| Compound | Space group | System | Theory | Remark | Result | experiment |
|---|---|---|---|---|---|---|
| TiOsP | P31m, no. 157 | neutral vacancy on the phosphorus sublattice (V_P) (next to 6 Os and 3 Ti), 27-atom supercell, elemental reference states | PBEsol | - | formation energy 1.86 eV | - |
| Nowotny–Juza LiZnN | - | (110) facet, 5.2 Å thin film | PET-OMAD-S (machine-learned potential) | - | surface energy 1.16 J/m² | - |
| ordered W0.5Mo0.5Te2 | Cm, no. 8 | 2D form, 1L nanosheet | PBE+D3(BJ) | - | cleavage energy 0.58 J/m² | - |
| NbMoW2S3Se5 | Pm | - | r2SCAN+rVV10 | - | density of states within about 0.4 eV of the Fermi level 0.229 states/eV per atom | - |
| ZnO | P4_2/mnm, no. 136 | neutral vacancy on the oxygen sublattice (V_O), 32-site supercell | PBE0@PBE | - | calculated widest gap near the Fermi level 3.732 eV; calculated gap between filled and empty levels 3.732 eV | undoped ZnO (phase not stated): band gap 3.37 eV (bulk literature value) |
| IrTe2 | C2/m, no. 12 | - | r2SCAN+rVV10 | doubtful: it includes the strain energy of another functional's geometry | formation energy -0.36 eV per atom | - |
| Li2GeSe2S | Cc, no. 9 | - | PBE | - | mean distance from S to its 4 nearest neighbours 2.466 Å; mean distance from Se to its 4 nearest neighbours 2.491 Å | - |
| ordered Ge1.5Si1.5N4 | Cc, no. 9 | neutral vacancy on the nitrogen sublattice (V_N) (site 4 of 8), 28-atom supercell, elemental reference states | MS2 | doubtful: it includes the strain energy of another functional's geometry | formation energy 4.30 eV | - |
| ordered In0.5GaAl0.5O3 | R3, no. 146 | - | PBEsol | - | bulk modulus 205 GPa | - |
| ordered HfSSe0.5Te0.5 | Pm, no. 6 | - | PBE+D3(BJ) | - | formation energy -1.38 eV per atom | - |
| HfWN2 | P-6, no. 174 | - | SevenNet-0 (machine-learned potential) | - | formation energy -0.79 eV per atom | - |
| ordered Ga0.25Al0.75As0.75Sb0.25 | Cm, no. 8 | (010) facet, 10.2 Å thin film | PBE+D3(BJ) | - | electron affinity 4.47 eV | - |
| ordered In0.25Ga0.75Se | Cm, no. 8 | 2D form, 2 monolayers | r2SCAN+D3(BJ) | doubtful | hole mass (harmonic mean over directions) 3.240 m_e | - |
| ordered Hf2TiSi0.5Ge0.5O8 | P-4m2, no. 115 | neutral antisite titanium on the hafnium sublattice (Ti_Hf) (site 1 of 3), 24-atom supercell, elemental reference states | MACE-MPA-0 (machine-learned potential) | - | formation energy 3.08 eV | - |
| TiTaC2 | R-3m, no. 166 | (11-20) facet, 4.6 Å thin film | PBEsol | - | surface energy 3.95 J/m² | - |
| NaLaNi4Si2 | P-6m2, no. 187 | neutral sodium interstitial (Na_i), 32-atom supercell, elemental reference states | PBEsol | - | formation energy 0.16 eV | - |